Q: What does DFT-HSE06 give for a thin film exposing the (11-20) face of GeMoRu (roughly 8 angstroms thick, using the ordered phase's crystallographic axes, outermost ruthenium atoms replaced by palladium)?
A: The calculated band gap is 0.00 eV.